DFT results

InBNP [P3m1] by revPBE+D3(BJ) => theoretical energy band gap 0.00 eV
trigonal GaAlN2 [P3m1], -0.5% biaxial strain parallel to (0001) by GLLB-SC => theoretical energy band gap 4.61 eV
trigonal AuCu9Ga2 [P3m1], +1.6% biaxial strain parallel to (0001) by AM05 => theoretical energy band gap 0.00 eV
W3S4Se2, freestanding sheet, biaxially strained in plane by +4.5% by HSE => theoretical energy band gap 1.44 eV
cobalt(II) chloride (CoCl2), freestanding sheet, uniaxial Δa/a0 = +4%, with a the shortest lattice vector by HSE => theoretical energy band gap 3.69 eV
tetragonal Sr2ZrSnO6 [I4/m] by WC => theoretical energy band gap 3.94 eV
Bi2BrICl4, freestanding sheet, biaxially strained in plane by +0.5% by GLLB-SC => theoretical energy band gap 5.08 eV
hexagonal Cs2YAsSe [P-6m2] by WC => theoretical energy band gap 0.00 eV